{"compound": "Mo2 S8 Ti1 W1", "space_group": "P6̄m2, no. 187", "system": "neutral point defect Hᵢ, 36-atom supercell", "method": "GFN1-xTB (tight binding)", "density of states within about 0.4 eV of the Fermi level [states/eV per atom]": 0.460}
{"compound": "WMoSi4", "space_group": "C2/m", "system": "neutral Mo vacancy, 36-atom cell", "method": "DFT (PBEsol)", "mean outward shift of the defect site's first shell of neighbours [Å]": -0.044, "largest shift of a host atom [Å]": 0.079}
{"compound": "Al1 Pd4 Zn1", "space_group": "Pmn2₁, no. 31", "method": "PET-MAD-S 1.6 (machine-learned potential)", "formation energy [eV per atom]": -0.67}
{"compound": "Ge1 Pt2 Si1(010) slab", "space_group": "Pmc2₁, no. 26", "system": "slab thickness = 6.1 Å", "method": "DFT (PBE)", "density of states within about 0.2 eV of the Fermi level [states/eV per atom]": 0.548}
{"compound": "CsCl-type CsBr(110) slab", "system": "slab thickness = 9.0 Å", "experiment": "bulk CsBr (Pm-3m): band gap 7.3 eV", "method": "HSE06@PBE", "theoretical smallest direct gap [eV]": 4.956}
{"compound": "Au1 Co1 Si2(100) slab", "space_group": "Pmn2₁, no. 31", "system": "slab thickness = 5.2 Å", "method": "PET-OMat-S (machine-learned potential)", "surface energy [J/m²]": 1.18}
{"compound": "B3 AlSb", "experiment": "band gap 1.6 eV (zincblende, 0 K)", "method": "HSE06@PBE", "theoretical widest gap near the Fermi level [eV]": 1.808, "theoretical gap between filled and empty levels [eV]": 1.808}
{"compound": "Al1 Ga2 Sb3(010) slab", "space_group": "Imm2, no. 44", "system": "slab thickness = 13.0 Å", "method": "PBE+D3", "ionization potential [eV]": 4.59}